## slab model of the orthorhombic Pca21 Hf0.5Zr0.5O2 (001) surface (free-standing, 6 cation layers), polar axis c, Hf and Zr in alternate planes, with 2 × (O replaced by NH) on each face per 26 Å² cell, faces named by its polarization as cut
HSE06 on r²SCAN+rVV10 geometries results
remark: not checked against measurements; the film left that phase as it relaxed, and what it became depends on the search
area-normalized excess energy ΔE/2A (average of both faces, relative to the crystal and free NH3 and H2O at 0 K): 2.508 J/m^2
energy with respect to the bulk monoclinic (P21/c) phase and isolated NH3 and H2O molecules at 0 K: 757.1 meV per cation